PBEsol+D3 run on In3Ga2Al2Sb7 (Cm), neutral Sb vacancy (site 5 of 7), 42-atom cell finished: calculated energy separation between the highest filled and lowest empty states = 0.000 eV
MACE-MPA-0 (machine-learned potential) run on Pb2CdSeTe2 (P3m1), neutral Te vacancy (next to 3 Cd and 3 Pb), 24-atom cell, from the pure elements finished: formation energy = 1.3 eV
r2SCAN-L run on Mg3CuAl3Ge2 (P-62m) (remark: doubtful: it includes the strain energy of another functional's geometry) finished: enthalpy of formation = -0.2 eV atom⁻¹
HISS run on MgBeSe2 (Cm), (010) face, slab thickness = 5.8 Å finished: calculated minimum vertical band gap = 3.737 eV
PET-OMAD-S (machine-learned potential) run on Mg2ScZn (I4/mmm), tantalum atom occupying a scandium lattice site, sublattice concentration 1/10 finished: ΔE_sub = 1.7 eV
HSE06 run on Al5PSb4 (I-4), (100) surface, 9.5 Å film finished: calculated minimum vertical band gap = 0.796 eV
r2SCAN run on MgAl2GeO6 (C2/c), (110) surface, 12.5 Å film finished: EA = 4.2 eV
r2SCAN run on L21 Co2FeAl, ruthenium atom occupying a cobalt lattice site, doped with 25% ruthenium finished: a = 5.744 Å, average distance from the dopant site to its 8 nearest neighbors = 2.513 Å, relative change in volume per atom = 4.601 %
r2SCAN run on PdZrMoSe6 (Cm), sheet, 1 layer (remark: doubtful: it includes the strain energy of another functional's geometry) finished: enthalpy of formation = -0.7 eV atom⁻¹
PBEsol run on copper bismuthate (I4/mmm), gold atom occupying a copper lattice site, sublattice concentration 1/5 finished: ΔE_sub = 1.1 eV
MACE-MPA-0 (machine-learned potential) run on Zn2Cr3O8 (C2/m), (100) face, slab thickness = 14.2 Å finished: E_surf = 0.5 J m⁻²
HSE06 run on Cs3CoCl5 (I4/mcm), bromine atom occupying a chlorine lattice site (next to 1 Co), sublattice concentration 1/20 finished: a = 9.406 Å, lattice parameter c = 14.76 Å, average distance from the dopant site to its nearest neighbor = 2.416 Å, relative change in volume per atom = 0.751 %
r2SCAN+D3(BJ)-ATM run on half-Heusler yttrium palladium bismuthide, neutral vacancy on the bismuth sublattice, 24-atom simulation cell, with respect to the elemental phases finished: formation energy = 4.0 eV
BEEF-vdW run on InCuBi (F-43m) finished: calculated band gap = 0.0 eV
r2SCAN run on LaPdCuSn2 (P21/m) finished: enthalpy of formation = -0.7 eV atom⁻¹
r2SCAN run on Pt6Ga8Ge (R-3), nickel atom occupying a platinum lattice site, sublattice concentration 1/12 finished: a = 7.326 Å, lattice parameter c = 15.76 Å, average distance from the dopant site to its 11 nearest neighbors = 2.651 Å, relative change in volume per atom = -1.354 %
PBEsol+SOC run on UIr2Si2 (P4/nmm), (100) surface, 4.1 Å film (remark: not the ground state) finished: net spin moment = 0.3 Bohr magnetons per atom
HSE06 run on ScCu4Al (F-43m), zinc atom occupying an aluminum lattice site, sublattice concentration 1/4 finished: ΔE_sub = 0.5 eV
r2SCAN run on CdHg3STe3 (R3m), gallium atom occupying a cadmium lattice site, sublattice concentration 1/4 finished: a = 9.066 Å, lattice parameter c = 11.05 Å, average distance from the dopant site to its 4 nearest neighbors = 2.586 Å, relative change in volume per atom = -0.287 %
optPBE-vdW run on RhCo2 (Fd-3m), neutral rhodium antisite on the cobalt site, Co-rich case, periodic cell with 24 atoms (remark: doubtful: it includes the strain energy of another functional's geometry) finished: formation energy = 0.9 eV
r2SCAN run on Pt7Ag6 (R-3m) finished: enthalpy of formation = 0.0 eV atom⁻¹
AM05 run on antiperovskite Ba3SnO, bromine atom occupying an oxygen lattice site, sublattice concentration 1/8 (remark: doubtful: it includes the strain energy of another functional's geometry) finished: ΔE_sub = 3.5 eV
r2SCAN+SOC run on UMoC2 (Pnma) finished: electronic DOS in a window of about ±0.4 eV centered on the Fermi energy = 0.940 states/eV per atom
LDA run on MnGa2S2Se2 (P1) finished: calculated largest gap near EF = 0.905 eV, calculated energy separation between the highest filled and lowest empty states = 0.905 eV